{"formula": "gas-phase dissociative ionization e⁻ + WO2Me → WO2⁺ + CH3 + 2 e⁻", "xc": "ωB97M-V//ωB97X-D3(BJ)", "remark": "not checked against measurements", "0 K thermochemical limit for the reaction [eV]": 12.25}
{"formula": "the gas-phase dissociative ionization e⁻ + Zr(NEtMe) → Zr⁺ + NEtMe + 2 e⁻", "xc": "CCSD(T)//ωB97X-D3(BJ)", "remark": "not checked against measurements; a ground state's spin is unsure; an atom's spin-orbit lowering may be too small", "0 K thermochemical limit for the reaction [eV]": 10.23}